Computed values

When a Ga atom (bonded to 4 O; 3.81 Å from the defect) at an O vacancy holding one H (charge -1; as H on metal; the missing O was bonded to 2 Ga and 2 Zn; nearest metals Ga at 1.8 Å, Zn at 2.5 Å, Ga at 2.9 Å, In at 3.3 Å and Zn at 3.5 Å) in low-density non-crystalline InGaZnO$_{4}$ (mass density 5.24 g/cm³) is calculated with r²SCAN (remark: such values missed their lab check; a learned potential made the glass; it may ionize in a larger cell; metals trap two of the electrons, and in HSE06 such forms are almost never as stable as charge +1; includes a lasting rearrangement of the glass), the ⁷¹Ga C_Q is 16.8 MHz and the quadrupole asymmetry parameter η is 0.79.